compound, symmetry, system, method, result
thorite (thorium orthosilicate), -, -, DFT-r2SCAN, dNN(Si–O) 1.64 Å; dNN(Th–O) 2.38 Å
Ag3Te4V, P-43m, evaluated at temperature T = 300 K, r2SCAN+rVV10, phonon frequency below which 50% of the heat is carried for a grain size of 100 nm 23 cm⁻¹; phonon frequency below which 90% of the heat is carried for a grain size of 100 nm 61 cm⁻¹